When ScSbS3 [P21/m] is calculated with r²SCAN+rVV10, the bulk modulus is 36 GPa. We ran r²SCAN+rVV10 on GaAg2RbCs2S4 [P21/c] and found that its bulk modulus is 22 GPa. When lutetium hafnium osmium boride (LuHfOsB2) [P4/mbm] is calculated with r²SCAN, the bulk modulus is 203 GPa. When Zr3Nb2Sn3 [P63/mcm] is calculated with r²SCAN, the bulk modulus is 128 GPa. When copper titanium oxide (Cu2Ti3O8) [C2/m] is calculated with r²SCAN+U, the bulk modulus is 143 GPa. When Sn4SbTe7 [P-3m1] is calculated with r²SCAN+rVV10, the bulk modulus is 34 GPa. We ran r²SCAN+rVV10 on Be3TeSe2 [P31] and found that its bulk modulus is 73 GPa. We ran r²SCAN on strontium iron silicide (SrFe2Si2) [I4/mmm] and found that its bulk modulus is 56 GPa.